Calculated properties

formula & system & functional & length of the new B-Si bond in the product [Å] \\
\hline
otherwise H-terminated Si(110) & reaction B2H6(g) → BH3* + BH3(g) (dissociative adsorption) at two bonded surface atoms (bare Si and bare Si), 1.25 nm² surface cell & r2SCAN+rVV10 & 2.26 \\